DFT results

Calculations on a surface Ti atom (bonded to 8 Si, and to N of the adsorbate; level with the adsorbate-free surface's top heavy atom) beside intact adsorbed pyrrole on bare C54-TiSi2(001) (coverage 0.64 per nm²) with r²SCAN+rVV10 (remark: the thin slab distorts; the surface is metastable, as it has a lower form) yield a distance from Ti to its nearest bonded Si neighbour of 2.58 Å, a longest Ti-Si bond distance of 3.06 Å and a surface–adsorbate Ti–N bond length of 2.24 Å.
Calculations on the unimolecular decomposition of CF3CH2I(g) to CF3CH2(g) and I(g) (parent molecule: 1,1,1-trifluoro-2-iodoethane) with PBE0-D3(BJ)//ωB97X-D3(BJ) (remark: not checked against measurements) yield a bond dissociation energy at 0 K of 2.28 eV.
With r²SCAN+rVV10, we obtain for an inhibitor layer of butanethiol (bound by BuSH + NH2* → C4H9S* + NH3) on amorphous Si2N2O with surface coverages of 1.7 nm⁻² for NH2, 3.4 nm⁻² for OH and 3.4 nm⁻² for NH (surface cell area 1.18 nm², 0.8 molecules nm⁻²) (remark: one patch of a glass that a learned potential made; the slab has a lower form; this layer may not form) a mean interatomic distance of the S-Si bonds to the surface of 2.12 Å, an average Bader partial charge of the largest surface-bound fragment of a molecule of -0.71 e and a difference in cell dipole moment, inhibited minus uninhibited surface (positive if its positive end points outward) of -0.09 e Å.
With transition-state theory on rev-vdW-DF2//r²SCAN+rVV10, we obtain for the reaction H* + H* → H2(g) (recombinative desorption) at neighbouring atoms of two dimers in one row (Ge-H and Ge-H) on H-terminated Ge(001)-(2×1) under −3.0% in-plane strain (in-plane supercell area 2.41 nm²) (remark: r2SCAN+rVV10 missed its lab check on barriers) a common logarithm of the reaction rate constant over the barrier (s⁻¹) at T = 300 °C of 3.6, a common logarithm of the reaction rate constant over the barrier (s⁻¹) at T = 400 °C of 5.3 and a common logarithm of the reaction rate constant over the barrier (s⁻¹) at T = 500 °C of 6.5.
With r²SCAN+rVV10, we obtain for tetragonal (P4mm) PbTiO3(001) sandwiched between short-circuited Pt(001) electrodes (17 cation planes thick, ending in TiO2, at -3% biaxial strain, fcc Pt strained to fit the film, abrupt single-domain model, at the interface that the polarization points away from) (remark: not checked against measurements) an areal density of contacts between oxygen in the film and platinum in the electrode of 14.1 per nm², a minimum distance between O in the film and Pt in the electrode of 2.04 Å, a mean interfacial bond length between film O and electrode Pt of 2.04 Å, an areal density of contacts between titanium in the film and platinum in the electrode of 28.3 per nm², a minimum distance between Ti in the film and Pt in the electrode of 3.13 Å and a mean interfacial bond length between film Ti and electrode Pt of 3.13 Å.
Calculations on the TaN(10-11) surface reaction TaNF2* → TaNF* + F* (ε phase, N-terminated slab) with harmonic transition-state theory on optB88-vdW//rev-vdW-DF2 (remark: the same calculation in rev-vdW-DF2 missed its lab check on barriers) yield a lg(k_fwd/s⁻¹) at 200 °C of 5.5, a lg(k_fwd/s⁻¹) at 300 °C of 6.8, a lg(k_fwd/s⁻¹) at 400 °C of 7.7 and a log10 of the site-normalized backward rate constant in s⁻¹ at unit coverages, 300 °C of 5.3.
Calculations on MoBr⁻ formation through loss of neutral CO in DEA to gaseous MoBr(CO) with PBE0-D3(BJ)//ωB97X-D3(BJ) (remark: not checked against measurements) yield a thermochemical onset at 0 K of 0.28 eV.
Calculations on a Ga atom (bonded to 4 O; 2.54 Å from the defect) at interstitial H (charge -1; as a hydroxyl; nearest metals Ga at 2.4 Å, Ga at 2.5 Å, Ga at 2.9 Å, In at 3.1 Å and Ga at 3.3 Å) in amorphous In-Ga-Zn-O (In:Ga:Zn = 1:4:1) with HSE06 on r²SCAN geometries (remark: such values missed their lab check; a learned potential made the glass; metals trap two of the electrons, and in HSE06 such forms are almost never as stable as charge +1) yield a ⁷¹Ga quadrupole coupling constant (C_Q) of -13.1 MHz.
With rev-vdW-DF2, we obtain for the reaction Ti(CH3CH(CH3)O)(NH3)* → Ti(CH3CH(CH3)O)(NH2)* + H* on N/Ti-terminated TiN(100) (remark: this method puts whole depositions too far uphill) a reaction energy with each species adsorbed separately of -0.84 eV.
With LAK on r²SCAN geometries, we obtain for a Ga atom (neighbours O at 1.89, 1.91, 2.02, 2.03, 2.10 and 2.23 Å; nearest metal Ga at 2.99 Å; 2.65 Å from the defect) at interstitial H (charge +1; as a hydroxyl; nearest metals Ga at 2.5 Å, Ga at 2.6 Å, Ga at 2.6 Å, In at 2.8 Å and In at 2.9 Å) in In-Ga-O in the amorphous phase (In:Ga at. ratio 2:1) (remark: such values missed their lab check; a learned potential made the glass) a ⁷¹Ga quadrupole coupling constant (C_Q) of -25.7 MHz and an EFG tensor asymmetry of 0.76.
Calculations on single Sn atom on a freestanding h-BN sheet, one layer thick, with a divacancy with r²SCAN+rVV10 (remark: not checked against measurements; leaving the opening costs more) yield a through-plane migration barrier across the sheet from the landing site of 1.27 eV.
With r²SCAN+rVV10, we obtain for a shorted capacitor of wurtzite Al0.67Sc0.33N (0001) on Pt(111) and under Ti-ended TiN(111) (8 cation planes thick, ordered alloy with zigzag chains of the rarer cation, fcc Pt and rock-salt TiN strained to fit the film, abrupt single-domain model, polarized toward the top interface, at the interface that the polarization points away from) (remark: not checked against measurements; the top electrode is strained by up to 5.6%) an areal density of contacts between nitrogen in the film and platinum in the electrode of 10.9 per nm², a minimum distance between N in the film and Pt in the electrode of 2.09 Å, a mean interfacial bond length between film N and electrode Pt of 2.12 Å, an areal density of contacts between scandium in the film and platinum in the electrode of 14.5 per nm², a minimum distance between Sc in the film and Pt in the electrode of 2.66 Å and a mean interfacial bond length between film Sc and electrode Pt of 3.32 Å.
Calculations on a single Mo adatom on Mo(110) with Ge in a quarter of its top layer with transition-state theory on r²SCAN+rVV10 (remark: not checked against measurements; the added element's arrangement is assumed; the prefactor is assumed, and may be tenfold off) yield an exchange frequency per pathway with a surface atom at 25 °C of 1100 s⁻¹, an exchange frequency per pathway with a surface atom at 100 °C of 80000 s⁻¹, an exchange frequency per pathway with a surface atom at 250 °C of 1e+07 s⁻¹ and an exchange frequency per pathway with a surface atom at 400 °C of 1.5e+08 s⁻¹.
With DFT-r2SCAN, we obtain for substitutional F at the O site in a-InGaZnO with In:Ga:Zn = 3:2:1 (parent site O, CN = 4: Ga (1.97 Å), In (2.12, 2.19, 2.22 Å)) (remark: a learned potential made the glass; not checked against measurements; one site in one model; in a larger cell the conduction band may take its electrons) an E_c − ε(+1/-1) of -1.52 eV.
Calculations on [Ce(SO4)2(OH)(H2O)3]⁻ dissolved in water (distorted dodecahedral, singlet, ligand bound by 4 sulfuryl O; ligand, in any protonation state: sulfate) with ωB97M-V/SMD//B3LYP-D4 with no outer waters yield an intrinsic atomic orbital partial charge on cerium of 1.28 e, an average IAO charge per SO4 ligand of -1.31 e, an average H2O ligand charge (IAO) of 0.19 e, an intrinsic atomic orbital (IAO) charge of the hydroxo ligand of -0.23 e and an intrinsic atomic orbital (IAO) charge of the most positive hydrogen of 0.434 e.
Calculations on a Zn atom (bonded to 3 O at 1.88 to 1.98 Å) in amorphous In-Ga-Zn-O (In:Ga:Zn = 2:2:1) (undefected host, quenched structure no. 3) with DFT-r2SCAN (remark: such values missed their lab check; a learned potential made the glass) yield a zinc-67 quadrupolar coupling C_Q of 46.7 MHz and an EFG tensor asymmetry of 0.53.
Calculations on the etch step (*Si)2(*SiH)Si(OCH3) + HF(g) → (*Si)2SiF(OCH3) + *SiH2 (HF breaking the Si-Si dimer bond) on dimerized Si(100)-(2×1) with one terminal Si-H bond per dimer atom (A_cell = 1.18 nm²) with transition-state theory on RPBE//r²SCAN+rVV10 (remark: r2SCAN+rVV10 missed its lab check on barriers) yield a base-10 logarithm of the reaction rate in s⁻¹ per unoccupied site, starting from the gaseous reactant at 1 Torr and 25 °C of -19.6, a base-10 logarithm of the reaction rate in s⁻¹ per unoccupied site, starting from the gaseous reactant at 1 Torr and 250 °C of -9.9, a base-10 logarithm of the reaction rate in s⁻¹ per unoccupied site, starting from the gaseous reactant at 1 Torr and 600 °C of -4.6 and a common logarithm of the rate coefficient in s⁻¹ for crossing the barrier from the adsorbed state at 25 °C of -12.3.
Calculations on a neutral Te atom interacting with a neutral Tl atom in vacuum (best candidate found for the electronic ground state) with scalar-relativistic r²SCAN yield an E_HOMO at R = 1.5 Å of -4.21 eV, an E_HOMO at R = 1.6 Å of -4.51 eV, an E_HOMO at R = 1.8 Å of -5.04 eV, an E_HOMO at R = 2 Å of -5.49 eV, an E_HOMO at R = 2.2 Å of -5.85 eV and an E_HOMO at R = 2.4 Å of -5.67 eV.
With RPBE ΔSCF on r²SCAN+rVV10 geometries, we obtain for a surface Ni atom (bonded to 5 Si, and to Si of the adsorbate; 1.4 Å below the adsorbate-free surface's top heavy atom) beside reacted SiH2 (split into SiH (on Ni and Si) and H (on Ni)) on bare Pnma-NiSi(010) (shortest cell edge along b) (at a coverage of 0.89/nm²) (remark: its lab check passed, but had no case like this; the thin slab distorts; the surface is metastable, as it has a lower form; other products may be lower) a Ni 2p3/2 binding energy shift relative to the substrate peak of -0.27 eV.
Calculations on the gas-phase dissociative electron attachment e⁻ + Si(vinyl)F3 → SiF3 + C2H3⁻ with PBE0-D3(BJ)//ωB97X-D3(BJ) (remark: not checked against measurements) yield a thermochemical onset at 0 K of 3.94 eV.
Calculations on a Co substitutional on Ti in cubic SrTiO3 with r²SCAN with HSE06 band edges (remark: this method missed its lab check) yield a most positive stable charge state of 2 e.
With PBEsol ΔSCF on r²SCAN+rVV10 geometries, we obtain for an N atom (in C6H18N3Ti; bonded to 2 C and Ti; one of 2 alike) of the adsorbed product of the step O-H* + Ti(NMe2)4 → O-Ti(NMe2)3* + HNMe2 on amorphous InGaZnO4 with 6.9 OH per nm² (coverage 0.86 per nm²) (remark: not checked against measurements; one small patch, and a learned potential made the glass; the surface is metastable, as it has a lower form; the product may have lower forms) a N 1s core-level shift with respect to N bound to 2 C and Ti in gaseous Ti(NMe2)4 of -0.73 eV.
Calculations on Al2O3 (space group R-3c) (corundum structure, equibiaxial tensile strain in the (10-10) plane, out-of-plane stress relaxed) with DFT-r2SCAN (remark: past the first instability in r2SCAN) yield an in-plane normal stress component parallel to [-12-10] at the stress maximum (positive if tensile) of 32.1 GPa, an in-plane normal stress σ ⊥ [-12-10] at σ_max (+ for tension) of 37.0 GPa, a smallest aluminum–oxygen separation at maximum stress between atoms that were neighbours at zero strain of 1.86 Å and a maximum Al–O bond length at peak stress (bonds as defined in the unstrained crystal) of 2.25 Å.
Calculations on the gas-phase reaction WO2Et2 → WO2Et + Et with PBE0-D3(BJ) yield a BDE at 298 K of 302.1 kJ mol⁻¹ and a reaction entropy change at 298 K, 1 bar of 180 J/(mol K).